Q: What does HSE06 on r²SCAN geometries give for an O atom (neighbours Ga at 1.82 Å (which has 4 O), In at 2.09 Å (5 O), In at 2.13 Å (5 O); 2.74 Å from the defect) at an O vacancy (charge +2; the missing O was bonded to 1 In and 2 Ga; nearest metals In at 2.2 Å, Ga at 3.0 Å, Ga at 3.0 Å, Zn at 3.1 Å and Ga at 3.4 Å) in non-crystalline In–Ga–Zn oxide with [In]:[Ga]:[Zn] = 1:1:2 (remark: such values missed their lab check; a learned potential made the glass)?
A: The quadrupole coupling C_Q of ¹⁷O is 5.29 MHz and the field-gradient asymmetry η is 0.48.

Q: What does PBEsol give for wurtzite Al₀.₆₇Sc₀.₃₃N co-doped with Zn on 2.08% of cation sites and O on 2.08% of anion sites (stress-free, one quasi-random Al31Sc16ZnN47O cell)?
A: The longitudinal sound speed along c at open circuit is 8.33 km/s.

Q: What does ωB97M-V//r²SCAN+rVV10 give for adsorbed MoCl₅ on a bare monoclinic HfO₂ (1̄11) surface (coverage 0.76 per nm², intact) (remark: not checked against measurements; at best metastable, as a reacted form is lower in r2SCAN+rVV10)?
A: The adsorption energy (negative if bound) is -3.83 eV.

Task: estimate the r²SCAN result for Si:Al (Fd-3m, 3.12 at.% substitutional, N_Al = 1.5×10²¹ cm⁻³) (periodic array of neutral dopants, at the undoped r2SCAN lattice, no spin-orbit coupling) (remark: the same calculation in HSE06 missed its lab check).
Answer: optical effective mass of the holes 0.401 m_e and unscreened plasma energy 2.31 eV

Task: estimate the PBE0-D3(BJ)//ωB97X-D3(BJ) result for the gas-phase ion-pair formation e⁻ + Si(OMe)3(StBu) → Si(OMe)2(StBu)⁺ + OCH3⁻ + e⁻ (remark: not checked against measurements).
Answer: thermochemical threshold energy at 0 K 9.30 eV

Task: estimate the r²SCAN result for an O atom (bonded to 4 In; 3.65 Å from the defect) at interstitial H (charge +1; as a hydroxyl; nearest metals Zn at 2.4 Å, In at 2.7 Å, In at 2.9 Å, Zn at 2.9 Å and In at 2.9 Å) in InGaZnO₄ in the amorphous state (remark: not checked against measurements; a learned potential made the glass; includes a lasting rearrangement of the glass; without the cell's charged background, about 0.2 eV higher per unit of positive charge; with the core hole its sign may differ).
Answer: initial-state O 1s binding-energy shift (relative to its element's mean in the defect-free film) -0.45 eV and initial-state O 1s binding-energy shift (relative to the same atom without the defect) -0.09 eV

Q: What does r²SCAN with semicore states give for an In atom (bonded to 6 O at 2.08 to 2.27 Å) in In₂O₃ in the amorphous state (defect-free, quenched sample 2) (remark: such values missed their lab check, which had only other elements; a learned potential made the glass)?
A: The quadrupole coupling C_Q of ¹¹⁵In is 226 MHz.

Q: What does transition-state theory on ωB97M-V//r²SCAN+rVV10 give for the reaction N-H* + Ru(tmm)(CO)3 → N-Ru(CO)3(tmm·H)* (Ru(tmm)(CO)3 = tricarbonyl(trimethylenemethane)ruthenium) on amorphous Si₃N₄ with 4.3 × 10¹⁴ F/cm² and 4.3 × 10¹⁴ NH/cm² (1.16 nm² cell, gas at 10 Pa) (remark: r2SCAN+rVV10 missed its lab check on sticking probabilities; its edge-sharing tetrahedra may be unusually reactive; one patch of a glass that a learned potential made; the product can fall back, so it assumes a further step that takes 1 s; the saddle may be that of another motion; the slab has a lower form)?
A: The log10 of the net rate per site in s⁻¹, ignoring competing reactions (150 °C) is -12.6, the log10 of the net rate per site in s⁻¹, ignoring competing reactions (250 °C) is -10.5, the log10 of the net rate per site in s⁻¹, ignoring competing reactions (350 °C) is -10.5 and the log10 of the net rate per site in s⁻¹, ignoring competing reactions (450 °C) is -10.9.

Task: estimate the LDA result for wurtzite AlN with 16.7% Sc on the cation sublattice ((0001) film at -2% biaxial strain, one quasi-random Al40Sc8N48 cell, single domain) (remark: not checked against measurements).
Answer: piezoelectric constant e33 1.59 C/m², piezoelectric constant e31 -0.80 C/m², piezoelectric constant e15 -0.47 C/m² and piezoelectric constant e31,f of a clamped film -1.46 C/m²

Q: What does r²SCAN give for an O atom (bonded to 3 In and 1 Ga at 2.11 to 2.22 Å) in a-InGaO (In:Ga = 1:1) (defect-free, quenched sample 2) (remark: such values missed their lab check; a learned potential made the glass)?
A: The quadrupole coupling C_Q of ¹⁷O is 3.67 MHz and the field-gradient asymmetry η is 0.41.

Q: What does RPA@PBEsol//r²SCAN+rVV10 give for SiH4 adsorbed on a free monolayer of WSe2 (coverage 0.66 per nm², intact) (remark: not checked against measurements)?
A: The adsorption energy (negative if bound) is -0.14 eV.

Task: estimate the a collision-limit estimate on r²SCAN-D4//PBE0-D3(BJ) with Lindemann falloff result for the gas-phase reaction Ir(cod)Cp → IrCp + cod (cod: 1,5-cyclooctadiene) (remark: not checked against measurements; the products need a change of spin).
Answer: log10 of an upper bound on the rate constant in s⁻¹ (300 °C, in 100 Pa of N2) -24.2

Task: estimate the PBEsol + Boltzmann transport with a constant mean free path result for cubic Ba₄Bi₃ (space group #220) (r2SCAN structure) (remark: the same calculation in r2SCAN missed its lab check; without dispersion, so weakly bound layers or chains may lie too far apart).
Answer: ordinary weak-field Hall coefficient at 295 K (negative if electron-like) 14.5 ×10⁻¹⁰ m³/C

Task: estimate the ωB97M-V//ωB97X-D3(BJ) result for Ir(O₂CH)₃⁺ → Ir(O₂CH)₂⁺ + O₂CH (gas phase) (remark: not checked against measurements).
Answer: dissociation energy at 0 K 3.30 eV

Task: estimate the PBE0-D3(BJ)//ωB97X-D3(BJ) result for the reaction InCl₂(OH)(g) → InCl(OH)(g) + Cl(g) (remark: not checked against measurements).
Answer: bond dissociation energy at 0 K 3.63 eV

Task: estimate the PBE0-D3(BJ)//ωB97X-D3(BJ) result for gaseous FeF2(CO)2 (name: dicarbonyldifluoroiron) (remark: not checked against measurements; a ground state's spin is unsure).
Answer: adiabatic ionization energy 9.12 eV, adiabatic electron affinity 2.03 eV and anion vertical detachment energy 2.75 eV